Calculated properties

Experiment gives unstrained W2C (β) a density of 17.2 g/cm³. Experiment gives unstrained W2C (ε-Fe2N type, P-31m) a = 5.184, c = 4.721 Å (powder, quenched from 2370-2670 K, neutron diffraction).
Task: estimate the DFT-r2SCAN result for ditungsten carbide (P-31m) (+1% biaxial strain in the (11-20) plane).
Answer: lattice parameter along the a axis 5.264 Å, c 4.796 Å, mass per unit volume 16.59 g/cm³, mean nearest-neighbour (NN) spacing 2.107 Å, shortest C–X distance (X in the first shell) 2.096 Å and maximum distance from C to its first-shell neighbors 2.133 Å

Task: estimate the HSE03 result for Ni1 Ru2 W3 (P4/mmm).
Answer: C33 413.2 GPa, C44 165.8 GPa, Poisson's ratio (Hill) 0.315, polycrystalline longitudinal elastic wave velocity v_l 5.508 km s⁻¹, S-wave velocity of the polycrystalline material 2.864 km s⁻¹ and Debye temperature (elastic) 395.0 K

Q: What does PET-MAD-S 1.6 (machine-learned potential) give for F4 Tl2 Zn1 (I4/mmm)?
A: The wavenumber of the lowest-lying optical phonon at the Brillouin zone centre (negative if imaginary) is 36.43 cm^-1.

Task: estimate the HSE03 result for Cd6 Mg2 Sr1 (Immm) (remark: doubtful).
Answer: DOS near E_F (about ±0.2 eV) 0.290 states/eV per atom